bare silicon (001) wafer surface, 2×1 reconstructed, reaction PCl3(g) → PCl2* + Cl* (dissociative adsorption; the two halves go to opposite ends of two neighbouring dimers) at whichever two nearby dimer atoms give the lowest path (bare Si and bare Si), 2.36 nm² cell
functional: r²SCAN+rVV10
ZPE shift of the forward reaction barrier, from the adsorbed state: -0.02 eV
ZPE correction to the transition state energy, referenced to the separated reactants: 0.02 eV
ZPE correction to the adsorption energy of the unreacted adsorbed state: 0.04 eV
zero-point correction to ΔE_rxn, from the separated reactants to the product: 0.05 eV